Computed values

compound  symmetry  method  volume-normalized absorption cross section of a small nanosphere in water (400–700 nm) [μm²/μm³]  volume-normalized absorption cross section of a small nanosphere in water (700–1350 nm) [μm²/μm³]
Ir5Y2B2  R-3m  r2SCAN  12  3.8